formula & symmetry & functional & result \\
\hline
Hf4FeN2 & No. 63 & r²SCAN & volume 14.5 Å³/atom \\
Y3C & No. 164 & r2SCAN+D4 & magnetic moment per atom 0.00 μB per atom \\
BaScO3 & No. 221 & r²SCAN & formation energy per atom -3.06 eV/atom \\
Na3Mo2N5 & No. 80 & HSE & computed band gap Eg 2.74 eV \\